Calculated properties

With GGA-PBEsol, we obtain for AlSr₂NbO₆ (space group No. 139) (P4/mmm chemical order, 100% hetero-pairs) a formation energy from the elements of -3.15 eV atom⁻¹.
With PET-OMat-S (machine-learned potential), we obtain for Sc₂PSe (space group No. 59) (under biaxial strain of +1.5% in the (001) plane, other dimensions fixed) a strain energy of 5.579 meV per atom and a mean biaxial stress (tension positive) of 2.921 GPa.
Calculations on Pd₅Cu₄Ge₂Sb (space group No. 156) with PET-OMat-S (machine-learned potential) yield a lowest ω_opt(Γ) (< 0 if imaginary) of 33.82 cm^-1.
Calculations on ZrV₅Cr₂ (space group No. 139) with GGA-PBEsol (remark: without LO-TO splitting) yield a maximum zone-center phonon frequency (no LO-TO splitting) of 292 cm^-1.
Calculations on Pt₂Al (space group No. 62) (-2.4% (010) biaxial strain) with r²SCAN yield an average DOS within approximately ±0.4 eV of the Fermi level of 0.351 states/eV per atom, a strain energy of 16.48 meV per atom and a mean biaxial stress (tension positive) of -7.961 GPa.
Calculations on C₆H₁₂ (space group No. 14) with HSE06+D3 yield a theoretical smallest direct gap of 8.260 eV.
With rev-vdW-DF2, we obtain for SnSeS (space group No. 115) a volumetric mass density of 4.623 g cm⁻³, a mean NN distance of 2.514 Å, an a-axis lattice constant of 3.880 Å, a lattice parameter c of 10.96 Å and a mean bond length between the Sn site and its 4 nearest neighbours of 2.514 Å.
Calculations on W₆CoMn₂Ni₃ (space group No. 99) with GGA-PBEsol yield a spin polarization near the Fermi level of -8.56 %.
Calculations on VMnAl2 (space group P4/mmm) (+1.5% biaxial strain in the (001) plane) with GGA-PBEsol yield a strain perpendicular to the (001) plane of -2.638 %.
With HSE, we obtain for PuRh₂Si₂ (space group No. 139) (+1% (100) biaxial strain) (remark: not the ground state) an average DOS within approximately ±0.2 eV of the Fermi level of 0.298 states/eV per atom, a spin polarization near the Fermi level of 0.18 % and a maximum atom-resolved spin moment of 4.872 μ_B.
Calculations on HfZn₃Ga₃ (space group No. 166) (-0.5% (0001) biaxial strain) with GGA-PBEsol yield an average DOS within approximately ±0.2 eV of the Fermi level of 0.269 states/eV per atom, a strain energy of 0.613 meV per atom and a mean biaxial stress (tension positive) of -1.181 GPa.
Calculations on carbon diselenide (CSe₂) (space group No. 136) (at 1 GPa) with B1WC yield a theoretical energy gap of 2.91 eV.
Calculations on Na₂MnF₆ (space group No. 162) (FM) with r2SCAN+rVV10 yield a theoretical energy gap of 3.37 eV.
With r²SCAN, we obtain for Ni₈PdAuSn₂ (space group No. 2) a d_max from Au to its first coordination shell of 2.747 Å.
Calculations on RuAu₂O₂F₄ (space group No. 12) with DFT-LDA yield a formation energy from the elements of -1.00 eV atom⁻¹.
With r2SCAN+D3(BJ), we obtain for germanium(II) oxide (GeO) (space group No. 51) a volumetric mass density of 4.283 g cm⁻³, a mean NN distance of 1.795 Å, an a-axis lattice constant of 4.344 Å, a unit-cell parameter b of 2.938 Å, a lattice parameter c of 5.385 Å and a mean bond length between the O site and its 2 nearest neighbours of 1.795 Å.